Calculated properties

MoSi2-type FeAl2 (space group I4/mmm) by r2SCAN → rms displacement along one axis at 0 K (Fe) 0.037 Å, rms displacement along one axis at 0 K (Al) 0.047 Å
Ru₃LaB₂ (space group P6/mmm) by r2SCAN → thermal pressure at 300 K (a) 6.2 MPa/K, thermal pressure at 300 K (b) 6.2 MPa/K, thermal pressure at 300 K (c) 5.4 MPa/K
InSnF3 (space group Cm) by r²SCAN and r²SCAN+rVV10 → highest polar longitudinal frequency 479 cm-1
SnScAgSe₄ (space group Imma) by r²SCAN+rVV10 (remark: without LO-TO splitting) → top optical phonon 274 cm-1
AlNb₂C MAX phase (space group P6₃/mmc) by r2SCAN (remark: without LO-TO splitting) → top optical phonon 634 cm-1
Sc₅YN₆ (space group C2/m), n-type conduction by r²SCAN + spin-orbit coupling (remark: The undoped crystal's own electrons and holes change the coefficient by 10 μV/K or more up to 10¹⁹ per cm³ at 600 K and up to 10¹⁹ at 900 K, and the second set's often at heavier doping and lower temperature too. Those values hang on the gap, and on giving electrons and holes the same relaxation time. r2SCAN usually makes a gap too narrow. HSE06 gives these bands a gap of 0.94 eV) → Seebeck coefficient at 600 K (doping 1e+18 per cm³) -254 μV/K, Seebeck coefficient at 600 K (doping 1e+19 per cm³) -334 μV/K, Seebeck coefficient at 600 K (doping 1e+20 per cm³) -164 μV/K, Seebeck coefficient at 600 K (doping 1e+21 per cm³) -47 μV/K
MnP-type RuP by r2SCAN → mean on site force constant (Ru) 222 N/m, mean on site force constant (P) 209 N/m
Ca3Te2S (space group P-3m1), holes by HSE06 + spin-orbit coupling → Seebeck coefficient at 900 K (doping 1e+18 per cm³) 547 μV/K, Seebeck coefficient at 900 K (doping 1e+19 per cm³) 351 μV/K, Seebeck coefficient at 900 K (doping 1e+20 per cm³) 172 μV/K, Seebeck coefficient at 900 K (doping 1e+21 per cm³) 68 μV/K